Simulation summary

Task: estimate the r2SCAN result for the aluminum germanide AlGe4 in Pmma.
Answer: computed electronic band gap 0.00 eV